AlPtSr [Pnma]; r²SCAN; mean atomic volume: 22.8 Å³/atom
HfPbO₄ [P2/c]; r²SCAN+rVV10; mean atomic volume: 12.9 Å³/atom
ZrTeSe [P3m1]; optB86b-vdW; mean atomic volume: 27.6 Å³/atom
ScHoBr₂Cl₄ [F222]; r²SCAN+rVV10; mean atomic volume: 29.9 Å³/atom